Calculated properties

We ran r²SCAN+rVV10 on a bilayer of WSSe (S-W-Se from the bottom) on WSSe (Se-W-S from the bottom) with its upper layer shifted 5/12 of the cell's long diagonal from AbA AbA stacking (at +2% biaxial strain, sites lettered from the bottom, anions in capitals, AbA BcB is at 1/3) (remark: not checked against measurements) and found that its stacking energy relative to AbA BcB is 9.36 meV per unit cell, its interlayer distance between facing atomic planes is 3.127 Å and its electrostatic potential step Δφ across the slab (vacuum above minus below) is -44.7 mV.
We ran r²SCAN+rVV10 on a bilayer of H-WSTe (S-W-Te from the bottom) with its upper layer shifted 1/6 of the cell's long diagonal from AbA AbA stacking (sites lettered from the bottom, anions in capitals, AbA BcB is at 1/3) (remark: not checked against measurements; rough, as the gap is nearly or fully closed) and found that its stacking energy relative to AbA BcB is 50.66 meV per unit cell, its interlayer distance between facing atomic planes is 3.677 Å and its electrostatic potential step Δφ across the slab (vacuum above minus below) is 2727.4 mV.